{"formula": "tetragonal Cu2 Hf1 Ir1", "sg": "P4/mmm, tetragonal", "xc": "DFT-HSE06", "average DOS within approximately ±0.2 eV of the Fermi level [states/eV per atom]": 0.592, "mean magnitude of the group velocity on the Fermi surface [10⁵ m/s]": 4.285}
{"formula": "tetragonal Au1 In5 Sc1", "sg": "P4/mmm, tetragonal", "xc": "DFT (LDA)", "average DOS within approximately ±0.2 eV of the Fermi level [states/eV per atom]": 0.460}
{"formula": "tetragonal Fe1 Ga5 La1", "sg": "P4/mmm, tetragonal", "xc": "GAM", "remark": "not the ground state; doubtful", "average DOS within approximately ±0.2 eV of the Fermi level [states/eV per atom]": 0.529}
{"formula": "Nb4AuZnC2", "sg": "P-6m2", "case": "on the lattice of Nb4AuAlC2", "xc": "TPSS", "average DOS within approximately ±0.2 eV of the Fermi level [states/eV per atom]": 0.524}
{"formula": "C54 TiSi2", "sg": "Fddd", "case": "+2.4% uniaxial strain along [100], other dimensions held", "xc": "AM05", "average DOS within approximately ±0.2 eV of the Fermi level [states/eV per atom]": 0.363, "strain energy per atom [meV atom⁻¹]": 8.112, "stress along the uniaxial loading direction (positive for tension) [GPa]": 7.627}
{"formula": "trigonal Bi2 Eu3", "sg": "P-3m1, trigonal", "xc": "TASK", "average DOS within approximately ±0.2 eV of the Fermi level [states/eV per atom]": 1.094, "spin polarisation near the Fermi level [%]": 100, "largest atomic spin magnetic moment [Bohr magnetons]": 6.620}
{"formula": "TaNi2Ga", "sg": "Fm-3m", "case": "on the lattice of HfNi2Ga", "xc": "DFT-PBEsol", "average DOS within approximately ±0.2 eV of the Fermi level [states/eV per atom]": 0.572, "mean magnitude of the group velocity on the Fermi surface [10⁵ m/s]": 3.595, "largest atomic spin magnetic moment [Bohr magnetons]": 0.000}
{"formula": "tetragonal Au4 Hf1 Y1", "sg": "P4/mmm, tetragonal", "xc": "DFT-HSE06", "average DOS within approximately ±0.2 eV of the Fermi level [states/eV per atom]": 0.197}
{"formula": "trigonal ordered ZrS0.5Se0.5Te", "sg": "P3m1, trigonal", "case": "uniaxially strained by +1% along [11-20], zero transverse strain", "xc": "vdW-DF-cx", "average DOS within approximately ±0.2 eV of the Fermi level [states/eV per atom]": 0.207}
{"formula": "FeCd2Ag", "sg": "P4/mmm", "case": "+3% biaxial strain in the (001) plane", "xc": "DFT (LDA)", "average DOS within approximately ±0.2 eV of the Fermi level [states/eV per atom]": 0.609, "mean magnitude of the group velocity on the Fermi surface [10⁵ m/s]": 4.872, "spin polarisation near the Fermi level [%]": -44.96, "largest atomic spin magnetic moment [Bohr magnetons]": 2.445}
{"formula": "monoclinic C1 Cr2 P2", "sg": "C2/m, monoclinic", "case": "constrained to the V2CP2 lattice", "xc": "r²SCAN+D3(BJ)", "average DOS within approximately ±0.2 eV of the Fermi level [states/eV per atom]": 0.845}
{"formula": "trigonal S2 Se4 Ta1 W2", "sg": "P3m1, trigonal", "xc": "rVV10", "average DOS within approximately ±0.2 eV of the Fermi level [states/eV per atom]": 0.499, "Hill shear modulus [GPa]": 26.74, "VRH Young's modulus [GPa]": 67.14, "elastic stiffness coefficient c11 [GPa]": 138.4, "elastic stiffness coefficient c12 [GPa]": 13.97, "elastic stiffness coefficient c13 [GPa]": 24.29}
{"formula": "orthorhombic ordered VW0.5Mo0.5Si2", "sg": "Pmm2, orthorhombic", "xc": "HISS", "remark": "doubtful: it relaxed to a cell whose proportions differ from the given one's by over 8%", "average DOS within approximately ±0.2 eV of the Fermi level [states/eV per atom]": 0.335}
{"formula": "La2Rh3Ge", "sg": "R-3m", "case": "-4.5% biaxial strain in the (0001) plane", "xc": "DFT-r2SCAN", "average DOS within approximately ±0.2 eV of the Fermi level [states/eV per atom]": 0.549, "strain energy per atom [meV atom⁻¹]": 51.94, "mean in-plane stress σ∥ (positive = tensile) [GPa]": -10.30}
{"formula": "Cr2MoVN4", "sg": "P3m1", "xc": "LAK", "average DOS within approximately ±0.2 eV of the Fermi level [states/eV per atom]": 0.508}
{"formula": "BaV2P2", "sg": "I4/mmm", "xc": "DFT-HSE06", "average DOS within approximately ±0.2 eV of the Fermi level [states/eV per atom]": 0.429}
{"formula": "orthorhombic B2 Fe1 Mn1", "sg": "Imm2, orthorhombic", "xc": "DFT-r2SCAN", "average DOS within approximately ±0.2 eV of the Fermi level [states/eV per atom]": 0.591, "mean magnitude of the group velocity on the Fermi surface [10⁵ m/s]": 2.652, "Hill shear modulus [GPa]": 165.4, "VRH Young's modulus [GPa]": 416.0, "νH": 0.258, "polycrystalline longitudinal elastic wave velocity vl [km s⁻¹]": 8.766}
{"formula": "rhombohedral Al1 Ba2 Si1", "sg": "R3m, rhombohedral", "case": "constrained to the Ba2GaAl lattice", "xc": "DFT-r2SCAN", "average DOS within approximately ±0.2 eV of the Fermi level [states/eV per atom]": 0.850, "mean magnitude of the group velocity on the Fermi surface [10⁵ m/s]": 3.130, "Drude ħω_p (rms average over x, y and z) [eV]": 2.711, "ωp (basal plane) [eV]": 3.010, "intraband plasma energy for polarisation parallel to the c axis [eV]": 1.980, "direction-averaged ρλ [10⁻¹⁶ Ω m²]": 25.07}
{"formula": "tetragonal ordered Hf0.5Zr1.5Pt", "sg": "P4mm, tetragonal", "xc": "r²SCAN+rVV10", "average DOS within approximately ±0.2 eV of the Fermi level [states/eV per atom]": 0.481}
{"formula": "monoclinic Ag5 Sn1", "sg": "C2, monoclinic", "xc": "DFT-HSE06", "average DOS within approximately ±0.2 eV of the Fermi level [states/eV per atom]": 0.236}
{"formula": "hexagonal S2 Se2 Sn1 W1", "sg": "P-6m2, hexagonal", "xc": "DFT (LDA)", "average DOS within approximately ±0.2 eV of the Fermi level [states/eV per atom]": 0.318}
{"formula": "monoclinic Co1 In1 Si1", "sg": "P2_1/m, monoclinic", "case": "biaxially strained by +3% in the (010) plane, cell otherwise fixed", "xc": "DFT-r2SCAN", "average DOS within approximately ±0.2 eV of the Fermi level [states/eV per atom]": 0.540, "strain energy per atom [meV atom⁻¹]": 24.16, "mean in-plane stress σ∥ (positive = tensile) [GPa]": 7.689}
{"formula": "HfW", "sg": "P4/nmm", "xc": "rSCAN", "average DOS within approximately ±0.2 eV of the Fermi level [states/eV per atom]": 1.184, "mean magnitude of the group velocity on the Fermi surface [10⁵ m/s]": 3.362}
{"formula": "V2MoAu", "sg": "P4/mmm", "case": "on the lattice of Ti2MoAu", "xc": "DFT-r2SCAN", "average DOS within approximately ±0.2 eV of the Fermi level [states/eV per atom]": 1.179, "mean magnitude of the group velocity on the Fermi surface [10⁵ m/s]": 2.502}
{"formula": "4H-Au", "xc": "LDA+SOC", "average DOS within approximately ±0.2 eV of the Fermi level [states/eV per atom]": 0.309, "mean magnitude of the group velocity on the Fermi surface [10⁵ m/s]": 12.04}
{"formula": "TaSiP", "sg": "P4/nmm", "xc": "r²SCAN+SOC", "average DOS within approximately ±0.2 eV of the Fermi level [states/eV per atom]": 0.220}
{"formula": "CaF2-type PtAl2", "case": "-1.2% uniaxial strain parallel to [001]", "xc": "OFR2", "average DOS within approximately ±0.2 eV of the Fermi level [states/eV per atom]": 0.395, "mean magnitude of the group velocity on the Fermi surface [10⁵ m/s]": 9.869, "strain energy per atom [meV atom⁻¹]": 0.761, "stress along the uniaxial loading direction (positive for tension) [GPa]": -1.185}
{"formula": "orthorhombic Ag2 Hg1 Pb1 Se2 Te2", "sg": "Fmm2, orthorhombic", "xc": "vdW-DF3-opt1", "average DOS within approximately ±0.2 eV of the Fermi level [states/eV per atom]": 0.362}
{"formula": "WV2C3", "sg": "Amm2", "xc": "DFT-PBEsol", "average DOS within approximately ±0.2 eV of the Fermi level [states/eV per atom]": 0.785, "spin polarisation near the Fermi level [%]": -1.65, "Hill shear modulus [GPa]": 183.3, "VRH Young's modulus [GPa]": 463.6, "largest atomic spin magnetic moment [Bohr magnetons]": 0.161, "Drude ħω_p (rms average over x, y and z) [eV]": 4.016}
{"formula": "hexagonal Ba1 Cu1 P1", "sg": "P6_3/mmc, hexagonal", "xc": "DFT-r2SCAN", "average DOS within approximately ±0.2 eV of the Fermi level [states/eV per atom]": 0.109}
{"formula": "rhombohedral Hf3 S1", "sg": "R-3c, rhombohedral", "case": "constrained to the Ti3S lattice", "xc": "r²SCAN+rVV10", "average DOS within approximately ±0.2 eV of the Fermi level [states/eV per atom]": 0.446}
{"formula": "WV3N4", "sg": "Pmm2", "xc": "DFT-HSE06", "average DOS within approximately ±0.2 eV of the Fermi level [states/eV per atom]": 0.181}